calcite-type BO3V; classical Monte Carlo in a field (on HSE06's couplings and r²SCAN+U's moments); peak volumetric MCE entropy change (ΔB = 5 T): 94 mJ/(cm³ K); ΔS_max magnitude (0–5 T): 23.2 J/(kg K)
AlO3V (R3c); classical Monte Carlo in a field (on HSE06's couplings and r²SCAN+U's moments); peak volumetric MCE entropy change (ΔB = 5 T): 66 mJ/(cm³ K); ΔS_max magnitude (0–5 T): 14.6 J/(kg K)